Task: estimate the r2SCAN result for Cr2InB2 (Cmmm).
Answer: cell volume per atom 11 Å³ per atom

Q: What does r2SCAN give for Sr₂AlO₄ (I4/mmm, No. 139)?
A: The cell volume per atom is 13 Å³ per atom.

Q: What does PBEsol+U give for magnesium hafnate (MgHfO₃) (R32, No. 155)?
A: The cell volume per atom is 12 Å³ per atom.

Q: What does PET-OMat-S (machine-learned potential) give for Mg2Al3In3 (C222)?
A: The cell volume per atom is 21 Å³ per atom.